{"formula": "(13-3)-oriented monoclinic Mg3Se2S surface", "sg": "Cc", "case": "Mg3Se2S-terminated, with Mg3Se2S beneath, from the bulk band edges", "xc": "DFT-HSE06", "ionization potential [eV]": 6.85}